DFT results

[r²SCAN with a full core hole] amorphous-phase Ga₂O₃, O atom (of a hydroxyl; neighbours Ga at 1.90 Å (which has 4 O), Ga at 2.15 Å (5 O); H at 0.970 Å; 0.97 Å from the defect) at interstitial H (charge +1; as a hydroxyl; nearest metals Ga at 2.4 Å, Ga at 2.6 Å, Ga at 2.6 Å, Ga at 3.1 Å and Ga at 3.4 Å), 1 eV broadening, energy scale calibrated to ZnO's measured peak (remark: not checked against measurements; a learned potential made the glass; includes a lasting rearrangement of the glass): cross section at the 1st of 2 maxima in the O K-edge NEXAFS spectrum = 1.89 Mb, absolute height of the 2nd of 2 peaks in the oxygen K-edge absorption spectrum = 1.02 Mb
[r²SCAN+rVV10] wurtzite Al0.83Sc0.17N with Ga on 33.3% of the cation sites, stress-free, one quasi-random Al24Ga16Sc8N48 cell, single domain (remark: not checked against measurements): piezoelectric tensor element e33 = 1.57 C m⁻², piezoelectric tensor element e31 = -0.60 C m⁻², piezoelectric tensor element e15 = -0.31 C m⁻², effective e31 of a clamped film = -1.22 C m⁻²
[DFT-r2SCAN] ZrHfO₄ (Cmmm), silicon substitutional on hafnium (remark: this charge state isn't settled): d_min(Si–O), q = +3 = 1.67 Å, Δr(Si) from the lattice site, q = +3 = 0.36 Å, d_min(Si–O), q = +1 = 1.80 Å, Δr(Si) from the lattice site, q = +1 = 0.10 Å, d_min(Si–O), q = -2 = 1.79 Å, Δr(Si) from the lattice site, q = -2 = 0.01 Å
[r²SCAN+rVV10 with HSE06 band edges] α-GeSe, tantalum substitutional on germanium: zero-phonon line (ZPL) for electron capture at q = +1 = 0.80 eV
[LAK] Ir₅TiMg₂B₂ (P4/mbm), r2SCAN structure: ⟨v_F⟩ = 6.32 ×10⁵ m/s
[r²SCAN+rVV10//rev-vdW-DF2] the reaction acac* + N2H4* → Hacac* + NH2NH* on Ni(111), Hacac: acetylacetone (enol), acac: acetylacetonate (remark: the same calculation in rev-vdW-DF2 missed its lab check): activation energy E_a (reference: reactants adsorbed separately) = 0.59 eV
[LC-ωPBE-D3(BJ)/SMD//B3LYP-D4] aqueous etch step in which water breaks the Ge-H bond of SiGe (modeled as the cluster GeH(SiH₃)(OH)-H), 3 further explicit waters, in pure water, direct path with no adduct (remark: this method missed its lab check; ωB97M-V's barriers for Ge and SiGe are far above those from measured etch rates): Gibbs energy of activation at 25 °C taken as the largest increase from the reactants or any preceding minimum = 162.6 kJ/mol, log10(k_Eyring/s⁻¹) per bond at 25 °C in pure water = -15.7
[optB88-vdW//rev-vdW-DF2] conversion of adsorbed IrF₆ and adsorbed hydrogen into adsorbed IrF₅ and adsorbed HF on Al/Ir-terminated IrAl(110) (remark: this method puts whole depositions too far uphill; the surface itself rearranges): reaction energy with each species adsorbed separately = -0.98 eV
[rev-vdW-DF2] COOH* dissociation to CO₂* + H* over ε-TaN(10-11) with N termination (remark: this method missed its lab check): activation energy (E_a) relative to the adsorbed reactant state = 0.32 eV
[r²SCAN-D4//ωB97X-D3(BJ)] gas-phase protolysis Ir(EtCp)(cod) + HI → Ir(cod)I + EtCpH, EtCpH: 1-ethylcyclopentadiene, cod: 1,5-cyclooctadiene (remark: the same calculation in ωB97M-V missed its lab check on transition metals' reaction enthalpies): ΔH_rxn at 298 K = 69.0 kJ/mol
[HSE06 on r²SCAN geometries] a-InGaZnO₄ (cooling rate 270 K/ps), Zn atom (bonded to 5 O at 1.98 to 2.34 Å), defect-free, quenched sample 5 (remark: such values missed their lab check; a learned potential made the glass): ⁶⁷Zn C_Q = -23.4 MHz
[ωB97M-V//ωB97X-D3(BJ)] gas-phase dissociation Ta(NtBu)(OH)3 → Ta(OH)3 + NtBu (remark: not checked against measurements): bond dissociation energy D_0 = 5.74 eV
[ωB97M-V without VV10//ωB97X-D3(BJ)] gaseous TiMe3, name: trimethyltitanium: dipole moment μ = 1.00 D
[ωB97M-V/C-PCM//B3LYP-D4] acid attack by aqueous H₃O⁺ on the silicon nitride model cluster Si(NH₂)₃-NHSi(NH₂)₃ with hydrolysis of its Si–N bond, 3 further explicit waters, etchant at 1 mol/L, associative path (remark: this method missed its lab check; in ωB97M-V/SMD it lies below a neighboring minimum, so is no barrier from that side): ΔG(separated reactants → TS2) at 25 °C (H transfer) = -36.9 kJ/mol, relative Gibbs energy of TS4 (2 H transfers, 25 °C, separated reactants taken as zero) = -29.1 kJ/mol, free energy ΔG at 25 °C of transition state 5 (transfer of hydrogen) relative to the free reactants = -30.1 kJ/mol
[r²SCAN-D4//PBE0-D3(BJ)] gas-phase reaction Y(OMe)3 → YH(OMe)2 + HCHO (remark: not checked against measurements; the saddle lies below the separated products): one-step enthalpic barrier at 298 K = 185.3 kJ/mol
[rev-vdW-DF2] atomic O adsorbed on Ru(0001) precovered with 0.6 cymene per nm², 1.59 nm² cell, cymene: p-cymene (remark: this method missed its lab check on clean surfaces): formation energy with H₂O(g) and H₂(g) as reference states = -0.70 eV
[optB88-vdW//r²SCAN+rVV10] amorphous Al2O3 with 7.2 OH per nm², carrying the product of O-H* + Ru(PhEt)(Et-chd) → O-Ru(PhEt)(Et-chd·H)*, reaction Ru(PhEt)(Et-chd·H)* + H2 → RuH(PhEt)(Et-chd·H)* + H* (with that H on an atom that held the fragment), 1.11 nm² cell (remark: not checked against measurements; a product has no bond to the surface, and might desorb; one patch of a glass that a learned potential made; other bonds change too; the reference surface relaxed to a lower form; the slab has a lower form; the surface rearranged as it relaxed): final-state energy with products adsorbed, relative to reactants at infinite separation = -1.03 eV
[DFT (LDA)] polar Pca2₁ orthorhombic HfO₂, (111) film at -2% biaxial strain, uniform polarization reversal with oxygen crossing the cation planes, through Pbcm (remark: the same calculation in r2SCAN+rVV10 missed its lab check; real films switch at far lower fields): intrinsic E_c from the steepest slope of the path (forward) = 17.2 MV/cm, E_c (intrinsic, max. path slope, backward) = 17.1 MV/cm
[rev-vdW-DF2] transition state for diffusion of F into the Si-terminated tetragonal MoSi2(112) surface, 1.2 F atoms/nm², between its most stable site on the surface and that up to 2.15 Å deep (remark: the saddle leads to a state with a displaced host atom): F local-mode frequency, lower of two normal to the migration path, host frozen = 273 cm^-1, F vibrational frequency (higher of two transverse modes, frozen lattice) = 346 cm^-1
[LDA on PBEsol geometries] Ir₈₀B₂₀ in amorphous form, melt-quenched (remark: a learned potential made the glass): electronic density of states at the Fermi energy = 0.88 states/(eV atom)
[DFT-r2SCAN] GaN (P6₃mc), selenium on a nitrogen site at an I1-type (0001) stacking fault, charge +1 (remark: not checked against measurements): dopant segregation energy at the site closest to the fault plane, taken from the side of the polar fault with the lower dopant energy, negative values meaning segregation is favored = 0.019 eV, minimum segregation energy over sites near the planar fault, for the side of the polar fault on which the defect has the lower energy, negative if bound to the fault = -0.031 eV
[RPBE on rescaled rev-vdW-DF2 geometries] Mo(100) slab with a single W-for-Mo substitution at 3.0 Å depth (remark: the same calculation in rev-vdW-DF2 missed its lab check on pure metals): substitution energy of W for Mo relative to bulk W and bulk Mo = 0.00 eV, energy of segregation from the corresponding site 4.6 Å deep to this site (negative if favorable) = -0.02 eV
[DFT-r2SCAN] TaSi₂ (P6₂22), vacancy-mediated nickel diffusion, on Si's site, paired with a vacancy of Si: QTAIM (Bader) net atomic charge of Ni at the saddle point = -0.37 e, magnetic moment of Ni at the transition state = 0.0 μB, relaxation volume ΔV_rel at the transition state = -0.9 Å³, minimum Ni-Si distance at the transition state = 2.33 Å, minimum Ni-Ta distance at the transition state = 2.54 Å
[DFT-r2SCAN] AlRh (Pm-3m), freestanding 1.05-nm-thick (110)-oriented thin film, 5 atomic layers: N(E_F) = 0.324 states/(eV atom)